rhombohedral YSc3Al3N7 in R3m, rhombohedral, +3.6% biaxial strain in the (0001) plane by PET-MAD-S 1.6 (machine-learned potential) → atomic volume 11.1 Å^3/atom